Calculated properties

Q: What does r²SCAN give for TaFeSi (Pnma, No. 62)?
A: The mean Ta Bader volume is 14.1 Å3, the mean Fe Bader volume is 11.9 Å3 and the mean Si Bader volume is 15.0 Å3.

Task: estimate the r2SCAN+U result for Mg2Nb2MoO8 (C2/c).
Answer: formation energy -2.8 eV atom⁻¹